r²SCAN on HSE06 geometries gives Ca on Hf's site next to interstitial H in monoclinic HfO2 (P21/c) (charge 0, spin 1/2, about C1 symmetry) (remark: this charge is never the stable one) a spin population summed over all Ca atoms of 0.01 electrons, a spin population summed over all H atoms of 0.00 electrons, a spin population summed over all Hf atoms of -0.04 electrons and a spin population summed over all O atoms of 1.03 electrons.
HSE06 predicts that a Ca substitutional on Ga paired with a Ge substitutional on Ga in GaN (gallium nitride) (charge state +1, total spin 1/2, approximate point group C1) has a spin population summed over all Ca atoms of 0.04 electrons, a spin population summed over all Ga atoms of -0.02 electrons, a spin population summed over all Ge atoms of 0.00 electrons and a spin population summed over all N atoms of 0.98 electrons.
r²SCAN on HSE06 geometries gives a Ca substitutional on Ga paired with the H interstitial in β-gallium(III) oxide (+1 charge state, spin-1/2, at the Ga site with 6 O neighbors at an average distance of 2.00 Å, near-C1 symmetry) a spin population summed over all Ca atoms of 0.00 electrons, a spin population summed over all Ga atoms of -0.02 electrons, a spin population summed over all H atoms of 0.00 electrons and a spin population summed over all O atoms of 1.02 electrons.